Mg2CdHgZnSe5 in Cm
functional: r2SCAN meta-GGA
lowest ω$_{opt}$(Γ) (< 0 if imaginary): 26.59 cm^-1